MgTiNi4 (F-43m) by LDA → density of electronic states g(E) within roughly 0.2 eV on either side of the Fermi level 0.673 states/eV per atom
orthorhombic Cr3Ti (Immm, #71) by LDA → density of electronic states g(E) within roughly 0.2 eV on either side of the Fermi level 0.837 states/eV per atom, mean Fermi speed 3.508 10⁵ m/s
ReNi5 (P-62m) by vdW-DF-cx → density of electronic states g(E) within roughly 0.2 eV on either side of the Fermi level 1.307 states/eV per atom
monoclinic PtEu4 (P2/m, #10) by AM05+U → density of electronic states g(E) within roughly 0.2 eV on either side of the Fermi level 0.707 states/eV per atom, spin polarisation near the Fermi level 23.32 %, maximum local spin moment 6.831 μ_B
tetragonal ZnIr2V (P4/mmm, #123) by OFR2 → density of electronic states g(E) within roughly 0.2 eV on either side of the Fermi level 0.751 states/eV per atom, mean Fermi speed 4.915 10⁵ m/s
cubic Cr2Ti (Fd-3m, #227), +3.38% [001]/[110] shear strain by TM → density of electronic states g(E) within roughly 0.2 eV on either side of the Fermi level 0.528 states/eV per atom, strain energy per atom 3.963 meV per atom, τ_shear 2.885 GPa
tetragonal CuPd2V (P4/mmm, #123) by GGA-PBEsol → density of electronic states g(E) within roughly 0.2 eV on either side of the Fermi level 0.844 states/eV per atom, mean Fermi speed 3.595 10⁵ m/s, G_Hill 79.04 GPa, VRH Young's modulus 209.5 GPa, second-order elastic constant C11 317.0 GPa, second-order elastic constant C12 127.7 GPa
cubic PdCuTi6 (Pm-3, #200) by r2SCAN+SOC → density of electronic states g(E) within roughly 0.2 eV on either side of the Fermi level 1.214 states/eV per atom
tetragonal CuHfSiP (P4/nmm, #129) by rMS-RPBEl → density of electronic states g(E) within roughly 0.2 eV on either side of the Fermi level 0.161 states/eV per atom
orthorhombic CuAsS (Pmn2_1, #31) by HSE03+SOC → density of electronic states g(E) within roughly 0.2 eV on either side of the Fermi level 0.278 states/eV per atom
tetragonal Pt2FeMg (P4/mmm, #123), +0.5% (001) biaxial strain by rVV10 → density of electronic states g(E) within roughly 0.2 eV on either side of the Fermi level 0.529 states/eV per atom, mean Fermi speed 4.873 10⁵ m/s, spin polarisation near the Fermi level -50.38 %, maximum local spin moment 3.086 μ_B, strain energy per atom 0.428 meV per atom, mean biaxial stress (tension positive) 1.004 GPa
rhombohedral MoTa2N3 (R32, #155) by HSE → density of electronic states g(E) within roughly 0.2 eV on either side of the Fermi level 0.313 states/eV per atom
orthorhombic CuNa2SiS2Se2 (Fmm2, #42) by HSE → density of electronic states g(E) within roughly 0.2 eV on either side of the Fermi level 0.203 states/eV per atom
tetragonal Rh3Nb2Mg (P4/mmm, #123) by HSE (remark: doubtful: the average over energy may be far from the value at the Fermi level itself, and can even change the other way) → density of electronic states g(E) within roughly 0.2 eV on either side of the Fermi level 0.704 states/eV per atom
rhombohedral ErKTe2 (R-3m, #166) by LDA → density of electronic states g(E) within roughly 0.2 eV on either side of the Fermi level 4.399 states/eV per atom, mean Fermi speed 0.342 10⁵ m/s, spin polarisation near the Fermi level -94.40 %, maximum local spin moment 2.561 μ_B
orthorhombic PtMn5 (Cmmm, #65) by PBEsol+SOC (remark: doubtful) → density of electronic states g(E) within roughly 0.2 eV on either side of the Fermi level 1.572 states/eV per atom, maximum local spin moment 0.523 μ_B, maximum absolute local orbital moment 0.014 μ_B
hexagonal Hf2S (P6_3/mmc, #194), +2.4% (10-10) biaxial strain by mBEEF (remark: doubtful) → density of electronic states g(E) within roughly 0.2 eV on either side of the Fermi level 0.498 states/eV per atom
orthorhombic TiNb3C2N2 (Pmm2, #25), cell parameters taken from Nb3VC2N2 by GGA-PBEsol → density of electronic states g(E) within roughly 0.2 eV on either side of the Fermi level 0.349 states/eV per atom
cubic InAg2Lu (Fm-3m, #225), cell parameters taken from ScAg2In by HSE → density of electronic states g(E) within roughly 0.2 eV on either side of the Fermi level 0.246 states/eV per atom, mean Fermi speed 9.462 10⁵ m/s
cubic Al4YSr (F-43m, #216), +1% (110) biaxial strain by r2SCAN+SOC → density of electronic states g(E) within roughly 0.2 eV on either side of the Fermi level 0.541 states/eV per atom, strain energy per atom 1.950 meV per atom, mean biaxial stress (tension positive) 1.402 GPa
tetragonal Mo3HfN4 (I4/mmm, #139), cell parameters taken from HfTi3N4 by r2SCAN+D3(BJ) → density of electronic states g(E) within roughly 0.2 eV on either side of the Fermi level 0.592 states/eV per atom
tetragonal AuNb2 (I4/mcm, #140) by LDA → density of electronic states g(E) within roughly 0.2 eV on either side of the Fermi level 0.969 states/eV per atom
orthorhombic WC (Cmcm, #63) by mBEEF → density of electronic states g(E) within roughly 0.2 eV on either side of the Fermi level 0.394 states/eV per atom, mean Fermi speed 7.879 10⁵ m/s
WC-type ZrTe, -1.5% [11-20] uniaxial strain by WC → density of electronic states g(E) within roughly 0.2 eV on either side of the Fermi level 0.160 states/eV per atom, mean Fermi speed 2.483 10⁵ m/s, strain energy per atom 1.768 meV per atom, tension-positive uniaxial stress -1.635 GPa